{"compound": "CdSiP2 chalcopyrite", "system": "n-type carriers", "method": "HSE06+SOC", "peak relaxation-time-normalized power factor at room temperature [×10¹⁰ W/(m K² s)]": 7.9, "peak relaxation-time-normalized power factor at 600 K [×10¹⁰ W/(m K² s)]": 25, "peak relaxation-time-normalized power factor at 900 K [×10¹⁰ W/(m K² s)]": 50}
{"compound": "Ge2 Pt1 Se2 Te2", "space_group": "C2/m, monoclinic", "system": "n-type carriers", "method": "r2SCAN+SOC", "remark": "The undoped crystal's own electrons and holes change the coefficient by 10 μV/K or more up to 10¹⁸ per cm³ at 300 K, up to 10¹⁹ at 600 K and up to 10²⁰ at 900 K, and the second set's often at heavier doping and lower temperature too. Those values hang on the gap, and on giving electrons and holes the same relaxation time. r2SCAN usually makes a gap too narrow. HSE06 gives these bands a gap of 0.40 eV", "maximum S²σ/τ at room temperature for abs(S) ≥ 100 μV/K [×10¹⁰ W/(m K² s)]": 10}
{"compound": "CsCl-type CsAu", "system": "hole-type charge carriers", "method": "r2SCAN+SOC", "peak relaxation-time-normalized power factor at room temperature [×10¹⁰ W/(m K² s)]": 1.8, "peak relaxation-time-normalized power factor at 600 K [×10¹⁰ W/(m K² s)]": 4.6, "peak relaxation-time-normalized power factor at 900 K [×10¹⁰ W/(m K² s)]": 8.0}
{"compound": "CaCdPb", "space_group": "P-62m", "system": "electrons", "method": "HSE06+SOC", "peak relaxation-time-normalized power factor at room temperature [×10¹⁰ W/(m K² s)]": 9.0, "peak relaxation-time-normalized power factor at 600 K [×10¹⁰ W/(m K² s)]": 24, "peak relaxation-time-normalized power factor at 900 K [×10¹⁰ W/(m K² s)]": 34}
{"compound": "Ca1 P1", "space_group": "P-62m, hexagonal", "system": "n-type carriers", "method": "HSE06+SOC", "maximum S²σ/τ at room temperature for abs(S) ≥ 100 μV/K [×10¹⁰ W/(m K² s)]": 15}
{"compound": "La4 S1 Se7", "space_group": "P1, triclinic", "system": "hole-type charge carriers", "method": "r2SCAN+SOC", "remark": "The undoped crystal's own electrons and holes change the coefficient by 10 μV/K or more up to 10¹⁹ per cm³ at 600 K and up to 10¹⁹ at 900 K, and the second set's often at heavier doping and lower temperature too. Those values hang on the gap, and on giving electrons and holes the same relaxation time. r2SCAN usually makes a gap too narrow", "peak relaxation-time-normalized power factor at room temperature [×10¹⁰ W/(m K² s)]": 28, "peak relaxation-time-normalized power factor at 600 K [×10¹⁰ W/(m K² s)]": 56, "peak relaxation-time-normalized power factor at 900 K [×10¹⁰ W/(m K² s)]": 78}
{"compound": "Ca1 F8 Hf1 Li2", "space_group": "I-4, tetragonal", "system": "hole-type charge carriers", "method": "r2SCAN+SOC", "remark": "The holes are so heavy that they may hop rather than move in bands, which the calculation assumes", "peak relaxation-time-normalized power factor at room temperature [×10¹⁰ W/(m K² s)]": 16, "peak relaxation-time-normalized power factor at 600 K [×10¹⁰ W/(m K² s)]": 15, "peak relaxation-time-normalized power factor at 900 K [×10¹⁰ W/(m K² s)]": 13}
{"compound": "H3 N1 Na1 O3 P1", "space_group": "P6_3, hexagonal", "system": "hole-type charge carriers", "method": "HSE06+SOC", "remark": "The holes are so heavy that they may hop rather than move in bands, which the calculation assumes", "peak relaxation-time-normalized power factor at room temperature [×10¹⁰ W/(m K² s)]": 6.1, "peak relaxation-time-normalized power factor at 600 K [×10¹⁰ W/(m K² s)]": 5.1, "peak relaxation-time-normalized power factor at 900 K [×10¹⁰ W/(m K² s)]": 3.8}
{"compound": "Ag2CdSiTe2Se2", "space_group": "Fmm2", "system": "electrons", "method": "r2SCAN+SOC", "remark": "The undoped crystal's own electrons and holes change the coefficient by 10 μV/K or more up to 10¹⁸ per cm³ at 600 K and up to 10¹⁸ at 900 K, and the second set's often at heavier doping and lower temperature too. Those values hang on the gap, and on giving electrons and holes the same relaxation time. r2SCAN usually makes a gap too narrow. HSE06 gives these bands a gap of 0.91 eV", "maximum S²σ/τ at room temperature for abs(S) ≥ 100 μV/K [×10¹⁰ W/(m K² s)]": 1.2, "maximum S²σ/τ at 600 K for abs(S) ≥ 100 μV/K [×10¹⁰ W/(m K² s)]": 4.0, "maximum S²σ/τ at 900 K for abs(S) ≥ 100 μV/K [×10¹⁰ W/(m K² s)]": 16}
{"compound": "BaSrTi2O6", "space_group": "I4mm", "system": "electrons", "method": "r2SCAN+SOC", "peak relaxation-time-normalized power factor at room temperature [×10¹⁰ W/(m K² s)]": 9.5, "peak relaxation-time-normalized power factor at 600 K [×10¹⁰ W/(m K² s)]": 25, "peak relaxation-time-normalized power factor at 900 K [×10¹⁰ W/(m K² s)]": 53}
{"compound": "F2 La2 O1 Se1", "space_group": "R-3m, rhombohedral", "system": "n-type carriers", "method": "HSE06+SOC", "peak relaxation-time-normalized power factor at room temperature [×10¹⁰ W/(m K² s)]": 7.3, "peak relaxation-time-normalized power factor at 600 K [×10¹⁰ W/(m K² s)]": 14, "peak relaxation-time-normalized power factor at 900 K [×10¹⁰ W/(m K² s)]": 18}
{"compound": "Ge1 Hf2 O8 Zr1", "space_group": "I-42m, tetragonal", "system": "n-type carriers", "method": "HSE06+SOC", "peak relaxation-time-normalized power factor at room temperature [×10¹⁰ W/(m K² s)]": 14, "peak relaxation-time-normalized power factor at 600 K [×10¹⁰ W/(m K² s)]": 17, "peak relaxation-time-normalized power factor at 900 K [×10¹⁰ W/(m K² s)]": 17}
{"compound": "Cd1 Mg3 O4", "space_group": "Pmmm, orthorhombic", "system": "n-type carriers", "method": "r2SCAN+SOC", "peak relaxation-time-normalized power factor at room temperature [×10¹⁰ W/(m K² s)]": 2.3, "peak relaxation-time-normalized power factor at 600 K [×10¹⁰ W/(m K² s)]": 6.4, "peak relaxation-time-normalized power factor at 900 K [×10¹⁰ W/(m K² s)]": 12}
{"compound": "Ca2 La1 N4 Ta1", "space_group": "Pmn2_1, orthorhombic", "system": "n-type carriers", "method": "r2SCAN+SOC", "peak relaxation-time-normalized power factor at room temperature [×10¹⁰ W/(m K² s)]": 5.5, "peak relaxation-time-normalized power factor at 600 K [×10¹⁰ W/(m K² s)]": 17, "peak relaxation-time-normalized power factor at 900 K [×10¹⁰ W/(m K² s)]": 32}
{"compound": "C16H16CdN6O8", "space_group": "P-1, triclinic", "system": "hole-type charge carriers", "method": "HSE06+SOC", "peak relaxation-time-normalized power factor at room temperature [×10¹⁰ W/(m K² s)]": 9.2, "peak relaxation-time-normalized power factor at 600 K [×10¹⁰ W/(m K² s)]": 7.2, "peak relaxation-time-normalized power factor at 900 K [×10¹⁰ W/(m K² s)]": 5.5}
{"compound": "Au1 Cl1", "space_group": "I4_1/amd, tetragonal", "system": "n-type carriers", "method": "HSE06+SOC", "peak relaxation-time-normalized power factor at room temperature [×10¹⁰ W/(m K² s)]": 1.7, "peak relaxation-time-normalized power factor at 600 K [×10¹⁰ W/(m K² s)]": 5.4, "peak relaxation-time-normalized power factor at 900 K [×10¹⁰ W/(m K² s)]": 9.7}